DFT results

PBE predicts that a neutral Hf-on-Cd antisite in CdHfO3 (space group R32) (30-atom cell, from the pure elements) (remark: doubtful) has a defect formation enthalpy ΔHf of -3.56 eV.
LDA gives the neutral germanium vacancy in Si2CGe (space group P3m1) (36-atom supercell, elemental reference states) (remark: doubtful: it includes the strain energy of another functional's geometry) a defect formation enthalpy ΔHf of -1.40 eV.
r2SCAN predicts that the neutral arsenic vacancy (site 4 of 4) in Al2GaBAs4 (space group Pm) (32-atom supercell, elemental reference states) has a defect formation enthalpy ΔHf of 3.46 eV.
PET-MAD-S 1.6 (machine-learned potential) predicts that the neutral sulfur vacancy (next to 3 Nb) in MoNbS4 (space group P-6m2) (24-atom supercell, elemental reference states) (remark: doubtful: it includes the strain energy of another functional's geometry) has a defect formation enthalpy ΔHf of 2.75 eV.
PET-OMat-S (machine-learned potential) predicts that the neutral aluminum vacancy (site 2 of 4) in Al5Ta3 (space group Pmmm) (Al-rich case, periodic cell with 32 atoms) has a defect formation enthalpy ΔHf of 1.61 eV.
SevenNet-l3i5 (machine-learned potential) predicts that neutral antisite aluminum on the gallium sublattice (site 1 of 2) in ordered Ga0.4Al0.6As (space group P1) (30-atom supercell, elemental reference states) has a defect formation enthalpy ΔHf of -0.31 eV.
PBEsol predicts that a neutral Cu vacancy in CuRh2S4 (space group I41/amd) (28-atom cell, from the pure elements) has a defect formation enthalpy ΔHf of 1.54 eV.
PBEsol gives neutral antisite gallium on the phosphorus sublattice (next to 3 Al and 1 Ga) in Al2GaInP4 (space group R3m) (32-atom supercell, elemental reference states) (remark: doubtful) a defect formation enthalpy ΔHf of 2.94 eV.
PBEsol gives a neutral Ge vacancy in SiGe (space group C2/c) (32-atom cell, Ge-rich) a defect formation enthalpy ΔHf of 1.45 eV.
PET-MAD-S 1.6 (machine-learned potential) gives the neutral sulfur vacancy (next to 3 Nb) in WNbS4 (space group P-6m2) (24-atom supercell, elemental reference states) (remark: doubtful: it includes the strain energy of another functional's geometry) a defect formation enthalpy ΔHf of 2.76 eV.
WC gives a neutral Ge interstitial in BeGeAsP (space group Pm) (32-atom cell, from the pure elements) (remark: doubtful: it includes the strain energy of another functional's geometry) a defect formation enthalpy ΔHf of 2.78 eV.
PBEsol gives neutral antisite zinc on the magnesium sublattice (site 2 of 3) in ordered Mg0.75Zn0.25O (space group Pm) (32-atom supercell, elemental reference states) a defect formation enthalpy ΔHf of 2.42 eV.